{"compound": "ZrPdAu2", "space_group": "Fm-3m", "method": "a learned potential, on a structure that the potential relaxed and DFT didn't", "volume by a learned potential, on a structure that it relaxed and DFT didn't [Å³ per atom]": 17.19, "formation energy by a learned potential, on a structure that it relaxed and DFT didn't [eV per atom]": -0.532, "energy above rivals by a learned potential, on a structure that it relaxed and DFT didn't [meV per atom]": 130}
{"compound": "Sc3Co5Ge2", "space_group": "R-3m", "method": "a learned potential, on a structure that the potential relaxed and DFT didn't", "volume by a learned potential, on a structure that it relaxed and DFT didn't [Å³ per atom]": 13.42, "formation energy by a learned potential, on a structure that it relaxed and DFT didn't [eV per atom]": -0.434, "energy above rivals by a learned potential, on a structure that it relaxed and DFT didn't [meV per atom]": 124}